When Co₇Fe (P6̄m2, hexagonal) is calculated with AM05 (remark: doubtful: it includes the strain energy of another functional's geometry), the formation energy is 0.02 eV per atom.

We ran PBEsol+DMFT on NiIn₂Co₅ (R3m, rhombohedral) ((101̄0) biaxial strain, ε = +2%) and found that its largest lasting moment of a d shell in the paramagnet is 1.232 μB, its largest instantaneous moment of a d shell is 1.762 μB and its mass enhancement of the quasiparticles is 2.912.